First-principles data

Crystal	Symmetry	Functional	Result
Sr₈Ni₄O₁₅	Pmmm, orthorhombic	r²SCAN+U	modulus of rigidity (G) 62 GPa; elastic modulus (E) 158 GPa
Co₅Ge	C2/m, monoclinic	r²SCAN+DMFT at 600 K with a fixed double counting, paramagnetic	paramagnetic DMFT band gap 0.0 eV; largest equal-time local moment ⟨m_z²⟩^(1/2) from dynamical mean-field theory (DMFT) 1.60 μB; largest long-time local moment (z component, paramagnetic DMFT) 0.92 μB